Simulation summary

crystal, symmetry, case, method, remark, result
the Ru adatom on hcp Ru(10-11), -, "ideal cut, lowest-energy termination", DFT (PBEsol), not checked against measurements, E_form vs. bulk 0.94 eV
germanium (Ge), "Fd-3m, #227", "Si dopant on the Ge lattice site at the Shockley partial with 90° between its line and Burgers vector, Burgers vector 1/6⟨112⟩, line along ⟨110⟩, glide plane (111), core structure: glide set, with the double-period reconstruction, one defect per 16.1 Å of line", DFT (r2SCAN), -, "nearest-neighbour distance of Si in the bulk, charge state 0 2.42 Å; Löwdin charge of Si in the bulk, charge state 0 0.13 e; relaxation volume in the bulk, charge state 0 -3.3 Å³"